First-principles data

1. MnAgI4 (I-4): r2SCAN+U+rVV10 4d-projected local density of states at the Fermi level per eV per silver atom 0.41, 3d-projected local density of states at the Fermi level per eV per manganese atom 0.15, 5p-projected local density of states at the Fermi level per eV per iodine atom 0.87
2. PdIrSb6 (C2/m): r2SCAN+rVV10 5d-projected local density of states at the Fermi level per eV per iridium atom 0.45, 4d-projected local density of states at the Fermi level per eV per palladium atom 0.44, 5s-projected local density of states at the Fermi level per eV per antimony atom 0.093, 5p-projected local density of states at the Fermi level per eV per antimony atom 0.28
3. Ga3CuZr4 (Pmm2): r²SCAN 4d-projected local density of states at the Fermi level per eV per zirconium atom 1.37, 3d-projected local density of states at the Fermi level per eV per copper atom 0.28, 4s-projected local density of states at the Fermi level per eV per gallium atom 0.011, 4p-projected local density of states at the Fermi level per eV per gallium atom 0.27
4. IrRhY2Ge2 (Pmc21): r²SCAN 4d-projected local density of states at the Fermi level per eV per yttrium atom 0.37, 4d-projected local density of states at the Fermi level per eV per rhodium atom 0.33, 5d-projected local density of states at the Fermi level per eV per iridium atom 0.32, 4s-projected local density of states at the Fermi level per eV per germanium atom 0.024, 4p-projected local density of states at the Fermi level per eV per germanium atom 0.24
5. Hf2MnCu (P4/mmm): r²SCAN 5d-projected local density of states at the Fermi level per eV per hafnium atom 0.67, 3d-projected local density of states at the Fermi level per eV per manganese atom 0.69, 3d-projected local density of states at the Fermi level per eV per copper atom 0.12
6. ScZrMn17 (P1): r²SCAN 3d-projected local density of states at the Fermi level per eV per scandium atom 0.75, 4d-projected local density of states at the Fermi level per eV per zirconium atom 0.97, 3d-projected local density of states at the Fermi level per eV per manganese atom 0.44
7. YLa3S4 (C2/m): r²SCAN 5d-projected local density of states at the Fermi level per eV per lanthanum atom 0.81, 4f-projected local density of states at the Fermi level per eV per lanthanum atom 0.20, 4d-projected local density of states at the Fermi level per eV per yttrium atom 0.67, 3p-projected local density of states at the Fermi level per eV per sulfur atom 0.064
8. In2Ca4O (I41/amd): r²SCAN 3d-projected local density of states at the Fermi level per eV per calcium atom 0.13, 5s-projected local density of states at the Fermi level per eV per indium atom 0.029, 5p-projected local density of states at the Fermi level per eV per indium atom 0.13, 2p-projected local density of states at the Fermi level per eV per oxygen atom 0.010
9. ZnPt6V (P4/mmm): r²SCAN 3d-projected local density of states at the Fermi level per eV per vanadium atom 1.08, 5d-projected local density of states at the Fermi level per eV per platinum atom 0.79, 3d-projected local density of states at the Fermi level per eV per zinc atom 0.006
10. MnCrV3 (Cmcm): r²SCAN 3d-projected local density of states at the Fermi level per eV per vanadium atom 0.57, 3d-projected local density of states at the Fermi level per eV per chromium atom 0.46, 3d-projected local density of states at the Fermi level per eV per manganese atom 0.33
11. PdIrY2 (P4/mmm): r²SCAN 4d-projected local density of states at the Fermi level per eV per yttrium atom 0.48, 5d-projected local density of states at the Fermi level per eV per iridium atom 0.85, 4d-projected local density of states at the Fermi level per eV per palladium atom 0.15
12. Rh4Ni2Sc2C (I4/mmm): r²SCAN 3d-projected local density of states at the Fermi level per eV per scandium atom 0.14, 3d-projected local density of states at the Fermi level per eV per nickel atom 0.76, 4d-projected local density of states at the Fermi level per eV per rhodium atom 0.58, 2p-projected local density of states at the Fermi level per eV per carbon atom 0.11
13. ZnAu2La3 (Cmmm): r²SCAN 5d-projected local density of states at the Fermi level per eV per lanthanum atom 0.93, 4f-projected local density of states at the Fermi level per eV per lanthanum atom 0.13, 5d-projected local density of states at the Fermi level per eV per gold atom 0.081, 3d-projected local density of states at the Fermi level per eV per zinc atom 0.013
14. Sr3Pt4Si2 (C2/m): r²SCAN 4d-projected local density of states at the Fermi level per eV per strontium atom 0.27, 5d-projected local density of states at the Fermi level per eV per platinum atom 0.20, 3p-projected local density of states at the Fermi level per eV per silicon atom 0.41
15. Pt4Rh4Ni (I4/mmm): r²SCAN 3d-projected local density of states at the Fermi level per eV per nickel atom 0.99, 4d-projected local density of states at the Fermi level per eV per rhodium atom 1.34, 5d-projected local density of states at the Fermi level per eV per platinum atom 0.80
16. UMn2Rb2Se6 (C2/m): r2SCAN+rVV10 3d-projected local density of states at the Fermi level per eV per manganese atom 0.26, 6d-projected local density of states at the Fermi level per eV per uranium atom 0.044, 5f-projected local density of states at the Fermi level per eV per uranium atom 0.16, 4p-projected local density of states at the Fermi level per eV per selenium atom 0.25
17. Ti12Al3Si (Pmmm): r²SCAN 3d-projected local density of states at the Fermi level per eV per titanium atom 1.15, 3p-projected local density of states at the Fermi level per eV per aluminum atom 0.29, 3p-projected local density of states at the Fermi level per eV per silicon atom 0.16
18. GaMgAg2S4 (I-4): r²SCAN 4d-projected local density of states at the Fermi level per eV per silver atom 0.78, 4s-projected local density of states at the Fermi level per eV per gallium atom 0.007, 4p-projected local density of states at the Fermi level per eV per gallium atom 0.033, 3p-projected local density of states at the Fermi level per eV per sulfur atom 1.06
19. Al4NiThSi2 (P4/mmm): r²SCAN 6d-projected local density of states at the Fermi level per eV per thorium atom 0.84, 5f-projected local density of states at the Fermi level per eV per thorium atom 0.44, 3d-projected local density of states at the Fermi level per eV per nickel atom 0.25, 3p-projected local density of states at the Fermi level per eV per aluminum atom 0.18, 3p-projected local density of states at the Fermi level per eV per silicon atom 0.29
20. Ba2InGa4Sn3 (P-4m2): r²SCAN 5d-projected local density of states at the Fermi level per eV per barium atom 0.25, 5s-projected local density of states at the Fermi level per eV per indium atom 0.11, 5p-projected local density of states at the Fermi level per eV per indium atom 0.27, 4s-projected local density of states at the Fermi level per eV per gallium atom 0.076, 4p-projected local density of states at the Fermi level per eV per gallium atom 0.20, 5s-projected local density of states at the Fermi level per eV per tin atom 0.048
21. In2IrSr2 (C2/m): r²SCAN 4d-projected local density of states at the Fermi level per eV per strontium atom 0.37, 5d-projected local density of states at the Fermi level per eV per iridium atom 0.54, 5s-projected local density of states at the Fermi level per eV per indium atom 0.040, 5p-projected local density of states at the Fermi level per eV per indium atom 0.60
22. In4Rh2La3 (P-6): r²SCAN 5d-projected local density of states at the Fermi level per eV per lanthanum atom 0.60, 4f-projected local density of states at the Fermi level per eV per lanthanum atom 0.075, 4d-projected local density of states at the Fermi level per eV per rhodium atom 0.39, 5s-projected local density of states at the Fermi level per eV per indium atom 0.026, 5p-projected local density of states at the Fermi level per eV per indium atom 0.49
23. Cu9Ni3Sr (C2/m): r²SCAN 4d-projected local density of states at the Fermi level per eV per strontium atom 0.24, 3d-projected local density of states at the Fermi level per eV per nickel atom 0.74, 3d-projected local density of states at the Fermi level per eV per copper atom 0.11
24. AlIrCrV (F-43m): r²SCAN 3d-projected local density of states at the Fermi level per eV per vanadium atom 0.63, 3d-projected local density of states at the Fermi level per eV per chromium atom 0.85, 5d-projected local density of states at the Fermi level per eV per iridium atom 0.39, 3p-projected local density of states at the Fermi level per eV per aluminum atom 0.048